First-principles data

compound & system & method & remark & gas-phase electronic energy term in the Gibbs free energy barrier ΔG‡ at 25 °C [kJ mol⁻¹] & implicit solvation contribution to the free energy barrier at 25 °C [kJ mol⁻¹] & zero-point correction to the Gibbs free energy barrier at 25 °C [kJ mol⁻¹] & thermal enthalpy part of the Gibbs energy barrier at 25 °C [kJ mol⁻¹] & entropic contribution (−TΔS‡) to the Gibbs free energy of activation at 25 °C [kJ mol⁻¹] \\
\hline
the aqueous cleavage of the Ga-O bond of Ga(OH)2(H2O)-OIn(OH)2(H2O) (a cluster model of an oxide of In, Ga, Zn or Sn, such as IGZO or ITO) by HCl & 3 further explicit waters, etchant at 1 mol/L, its parts already together, a path on which the metal first binds the new group & ωB97M-V/SMD//B3LYP-D4 & this method missed its lab check; rough, as its top isn't a saddle; the metal has fewer neighbors than in many solids, so may react far more easily than its film; the metal may hold too few waters; ωB97M-V's barriers on metals are below measured ones; forms with a further bridge, which can be much lower, were left out & 8.1 & 29.2 & -3.4 & -0.8 & 0.4 \\
aqueous cleavage of the Si-As bond of Si(OH)3-AsH2 (a cluster model of arsenic-doped silicon) by OH⁻ & associative attack at 1 molar etchant, with 3 more water molecules included explicitly & ωB97M-V/SMD//B3LYP-D4 & this method missed its lab check & 53.6 & -4.0 & -0.7 & -3.2 & 9.2 \\
wet-chemical oxidation of the Ge-H bond in GeH(GeH$_{3}$)F-H (cluster model for Ge) with aqueous PAA (peracetic acid) & 3 more waters included explicitly, 1 mol dm⁻³ etchant, oxidation proceeds stepwise & ωB97M-V/SMD//B3LYP-D4 & this method missed its lab check; B3LYP-D4 and ωB97M-V disagree, so the saddle may be misplaced; probably too high, as this functional overestimates saddles with a long O-O bond; ωB97M-V's barriers for Ge and SiGe are far above those from measured etch rates & 75.9 & 8.8 & -1.9 & 2.4 & 48.2 \\
cleavage of the Ga–N bond by HCl in water for the GaCl$_{2}$(H$_{2}$O)-NH$_{2}$ cluster model of GaN & pathway with the new ligand coordinating to the metal first, 3 additional explicit waters, preformed etchant complex at 1 mol/L & ωB97M-V/SMD//B3LYP-D4 & this method missed its lab check; the metal has fewer neighbors than in many solids, so may react far more easily than its film; the metal may hold too few waters; ωB97M-V's barriers on metals are below measured ones & 47.0 & 7.7 & -6.6 & -2.0 & 3.5 \\
aqueous cleavage of the Si-Si bond of Si(OSiH3)2(SiH3)-SiH3 (a cluster model of silicon under its native oxide) by HF & associative attack at 1 molar etchant, with 3 more water molecules included explicitly & ωB97M-V/SMD//B3LYP-D4 & this method missed its lab check & 90.1 & -78.0 & 6.7 & -1.7 & 58.9 \\
OH⁻ attack on a Si(OH)$_{2}$F-OSiH$_{3}$ cluster representing SiO$_{2}$ with Si–O bond rupture in aqueous medium & 1 further explicit water, etchant at 1 mol/L, associative path & ωB97M-V/SMD//B3LYP-D4 & this method missed its lab check; with so few waters the separated reactants lie too high, so the etchant seems too reactive & 20.2 & 24.6 & -2.8 & -3.8 & 10.0 \\
the aqueous cleavage of the Si-O bond of Si(OH)F2-OSiH3 (a cluster model of SiO2) by HF2⁻ & 4 further explicit waters, etchant at 1 mol/L, associative path & ωB97M-V/SMD//B3LYP-D4 & this method missed its lab check & -8.8 & 44.5 & -2.2 & -1.0 & 0.3 \\
the aqueous cleavage of the Si-N bond of SiF3-NHSiH3 (a cluster model of silicon nitride) by HF with H3PO4 & 3 further explicit waters, etchant at 1 mol/L, its parts already together, associative path & ωB97M-V/SMD//B3LYP-D4 & this method missed its lab check; rough, as its top isn't a saddle; ωB97M-V's Si-N barriers are far below those from measured etch rates & 78.1 & -1.3 & -13.4 & 4.6 & -13.4 \\
water attack on Si(SiH$_{3}$)(SnH$_{3}$)(OH)–H (molecular model of SiGeSn) with Si–H bond scission in the aqueous phase & extra explicit H2O: 3, medium: pure water, mechanism: direct with no adduct & ωB97M-V/SMD//B3LYP-D4 & this method missed its lab check & 82.8 & -11.1 & -5.0 & -2.3 & 48.9 \\
aqueous-phase Si-Si bond-breaking reaction of OH⁻ with Si(OSiH$_{3}$)$_{3}$-SiH$_{3}$ (a model compound for silicon underneath its native oxide layer) & associative attack at 1 molar etchant, with 3 more water molecules included explicitly & ωB97M-V/SMD//B3LYP-D4 & this method missed its lab check & -77.0 & 51.2 & 5.1 & -4.1 & 67.3 \\
aqueous cleavage of the Ge-Cl bond of Ge(OH)3-Cl by H2O2 (keeping its O-O bond) & associative attack at 1 molar etchant, with 3 more water molecules included explicitly & ωB97M-V/SMD//B3LYP-D4 & this method missed its lab check & -71.7 & 54.5 & 9.7 & -6.1 & 64.9 \\
the aqueous cleavage of the Si-O bond of Si(OH)3-OSiF3 (a cluster model of SiO2) by water & 3 further explicit waters, in pure water, associative path & ωB97M-V/SMD//B3LYP-D4 & this method missed its lab check & 17.5 & -5.3 & 9.9 & -4.7 & 56.1 \\